{"formula": "Re", "sg": "P63/mmc", "case": "I2 stacking fault on (0001), under 2% tensile biaxial strain in the plane", "xc": "r²SCAN", "remark": "not checked against measurements", "fault energy [mJ/m²]": 195}
{"formula": "hexagonal silicon carbide (SiC)", "sg": "P63mc, #186", "case": "(3,2) SF on the (0001) plane, 4H, Zhdanov sequence along the outward normal of the Si face", "xc": "HSE06 on r2SCAN geometries", "remark": "not checked against measurements", "fault energy [mJ/m²]": 0.9}
{"formula": "cubic cadmium telluride (CdTe)", "sg": "F-43m, #216", "case": "antiphase boundary with (110) as its boundary plane, electron-doped to 10×10²⁰ free carriers/cm³, after lateral sliding from ideal registry", "xc": "HSE06 on r2SCAN geometries", "remark": "not checked against measurements; the cell has little or no gap", "fault energy [mJ/m²]": 639}
{"formula": "hexagonal cadmium sulphide (CdS)", "sg": "P63mc, #186", "case": "(0001) I1 intrinsic stacking fault, biaxially stretched by 2% in the plane", "xc": "HSE06 on r2SCAN geometries", "remark": "not checked against measurements", "fault energy [mJ/m²]": 9.0}
{"formula": "hexagonal gallium(III) phosphide (GaP)", "sg": "P63mc, #186", "case": "(0001) lamella of four cubic-stacked layers, both interfaces combined", "xc": "PBEsol on r2SCAN geometries", "remark": "not checked against measurements", "fault energy [mJ/m²]": -86.5}
{"formula": "hexagonal osmium (Os)", "sg": "P63/mmc, #194", "case": "coherent (10-11) twin boundary", "xc": "r²SCAN", "remark": "not checked against measurements", "fault energy [mJ/m²]": 785}
{"formula": "AlSb", "sg": "F-43m", "case": "intrinsic stacking fault on (111)", "xc": "LDA on r2SCAN geometries", "fault energy [mJ/m²]": 23.5}
{"formula": "Pt", "sg": "Fm-3m", "case": "intrinsic stacking fault on (111), under 3% tensile strain along the plane's normal, counting the work against that constant stress", "xc": "RPBE on r2SCAN geometries", "remark": "not checked against measurements", "fault energy [mJ/m²]": 197}
{"formula": "cubic cobalt aluminide (CoAl)", "sg": "Pm-3m, #221", "case": "antiphase boundary with (110) as its boundary plane, nominal translation 1/2[1-11], laterally offset from the ideal structure, under equibiaxial in-plane tensile strain of 2%", "xc": "r²SCAN", "remark": "this method missed its lab check", "fault energy [mJ/m²]": 1229}
{"formula": "I2 stacking fault on (0001) in a random wurtzite Ga0.833In0.167N alloy", "case": "unsegregated", "xc": "PBEsol on r2SCAN geometries", "remark": "the same calculation in r2SCAN missed its lab check", "fault energy [mJ/m²]": 51.1}
{"formula": "cubic copper (Cu)", "sg": "Fm-3m, #225", "case": "coherent (111) twin boundary, ε_⊥ = +3% (tension positive), energies as enthalpies at the resulting constant normal stress", "xc": "LDA on r2SCAN geometries", "remark": "not checked against measurements", "fault energy [mJ/m²]": 19.3}
{"formula": "hexagonal aluminum nitride (AlN)", "sg": "P63mc, #186", "case": "IDB* inversion domain boundary on (10-10), hole concentration 10×10²⁰ cm⁻³", "xc": "HSE06 on r2SCAN geometries", "remark": "not checked against measurements; the cell has little or no gap", "fault energy [mJ/m²]": 230}
{"formula": "cubic boron nitride (BN)", "sg": "F-43m, #216", "case": "antiphase boundary with (110) as its boundary plane, electron-doped to 10×10²⁰ free carriers/cm³, after lateral sliding from ideal registry", "xc": "r²SCAN", "remark": "not checked against measurements", "fault energy [mJ/m²]": 6143}
{"formula": "InP", "sg": "P63mc", "case": "prismatic stacking fault on (11-20), with a shift of 1/2[1-101]", "xc": "r²SCAN", "remark": "not checked against measurements", "fault energy [mJ/m²]": 403}
{"formula": "cubic Ni3Ga", "sg": "Pm-3m, #221", "case": "(111) SESF, two neighbouring planes each slipped by 1/3[-1-12]", "xc": "PBEsol on r2SCAN geometries", "remark": "the same calculation in r2SCAN missed its lab check", "fault energy [mJ/m²]": 99.5}
{"formula": "hexagonal zinc(II) oxide (ZnO)", "sg": "P63mc, #186", "case": "(0001) I1 intrinsic stacking fault, normal strain of −3% across the plane (negative = compressive), σ_⊥ held at the resulting value and its work included", "xc": "PBEsol on r2SCAN geometries", "remark": "not checked against measurements", "fault energy [mJ/m²]": 34.7}
{"formula": "cubic indium(III) arsenide (InAs)", "sg": "F-43m, #216", "case": "(111) ISF, 10×10²⁰ e⁻/cm³ in the conduction band", "xc": "HSE06 on r2SCAN geometries", "remark": "not checked against measurements", "fault energy [mJ/m²]": 39.4}
{"formula": "intrinsic fault in the (111) stacking of a random fcc Al0.917Zn0.083 alloy", "case": "unsegregated", "xc": "RPBE on r2SCAN geometries", "remark": "the same calculation in r2SCAN missed its lab check", "fault energy [mJ/m²]": 132}
{"formula": "cubic tantalum metal (Ta)", "sg": "Im-3m, #229", "case": "coherent (112) twin boundary, translated parallel to the fault from the ideal position, compressed 3% perpendicular to it at constant stress, mechanical work included", "xc": "r²SCAN", "remark": "not checked against measurements", "fault energy [mJ/m²]": 286}
{"formula": "cubic zinc(II) selenide (ZnSe)", "sg": "F-43m, #216", "case": "antiphase boundary with (110) as its boundary plane, laterally displaced from the ideal geometry, in-plane biaxial strain ε = −2%", "xc": "r²SCAN", "remark": "not checked against measurements", "fault energy [mJ/m²]": 2037}
{"formula": "Y", "sg": "P63/mmc", "case": "coherent twin boundary on (10-11)", "xc": "r²SCAN", "remark": "not checked against measurements", "fault energy [mJ/m²]": 58.2}
{"formula": "cubic iridium (Ir)", "sg": "Fm-3m, #225", "case": "(111) ISF, biaxially stretched by 2% in the plane", "xc": "r²SCAN", "remark": "not checked against measurements", "fault energy [mJ/m²]": 382}
{"formula": "hexagonal zinc sulphide (ZnS)", "sg": "P63mc, #186", "case": "IDB* inversion domain boundary on (11-20), with an in-plane translation away from the ideal structure", "xc": "r²SCAN", "remark": "not checked against measurements", "fault energy [mJ/m²]": 182}
{"formula": "GaAs", "sg": "F-43m", "case": "coherent twin boundary on (111), a rotation twin, under 2% tensile biaxial strain in the plane", "xc": "PBEsol on r2SCAN geometries", "remark": "not checked against measurements", "fault energy [mJ/m²]": 30.0}
{"formula": "the intrinsic stacking fault on (111) in a random fcc Cu0.833Ga0.167 alloy", "case": "without segregation", "xc": "PBEsol on r2SCAN geometries", "remark": "the same calculation in r2SCAN missed its lab check", "fault energy [mJ/m²]": -18.6}
{"formula": "cubic aluminum (Al)", "sg": "Fm-3m, #225", "case": "hexagonal stacking inclusion, four layers thick, on (111), both interfaces combined", "xc": "PBEsol on r2SCAN geometries", "remark": "not checked against measurements", "fault energy [mJ/m²]": 284}
{"formula": "GaN", "sg": "P63mc", "case": "inversion domain boundary of the type IDB* on (10-10), under 2% tensile biaxial strain in the plane", "xc": "r²SCAN", "remark": "not checked against measurements", "fault energy [mJ/m²]": 238}
{"formula": "hexagonal indium(III) nitride (InN)", "sg": "P63mc, #186", "case": "IDB* inversion domain boundary on (10-10), 2×10²⁰ e⁻/cm³ in the conduction band", "xc": "r²SCAN", "remark": "not checked against measurements", "fault energy [mJ/m²]": 210}
{"formula": "cubic indium(III) antimonide (InSb)", "sg": "F-43m, #216", "case": "coherent (111) twin boundary, rotation-type twin, compressed by 3% perpendicular to the fault plane, constant-stress enthalpy including the work term", "xc": "HSE06 on r2SCAN geometries", "remark": "not checked against measurements", "fault energy [mJ/m²]": 19.5}
{"formula": "cubic molybdenum (Mo)", "sg": "Im-3m, #229", "case": "coherent (112) twin boundary, biaxially stretched by 2% in the plane", "xc": "LDA on r2SCAN geometries", "remark": "not checked against measurements", "fault energy [mJ/m²]": 611}
{"formula": "the intrinsic stacking fault on (111) in a random fcc Cu0.5Pd0.5 alloy", "case": "without segregation", "xc": "r²SCAN", "remark": "this method missed its lab check", "fault energy [mJ/m²]": 75.5}
{"formula": "GaSb", "sg": "F-43m", "case": "intrinsic stacking fault on (111), with 2×10²⁰ free holes per cm³", "xc": "LDA on r2SCAN geometries", "remark": "not checked against measurements", "fault energy [mJ/m²]": 46.8}